crystal & system & functional & remark & solute binding energy relative to an interstitial site in bulk Ru, negative if bound [eV] \\
\hline
B at the CSL interface of Ru(0001) with two graphene layers & solute on the most open Ru site, 0.82 nm² per solute atom, 13:16 surface-cell match, 13.9° rotation, graphene strain -1% and -1% & r2SCAN+rVV10 & not checked against measurements; an idealized interface, with no sites tried inside the graphene & -0.75 \\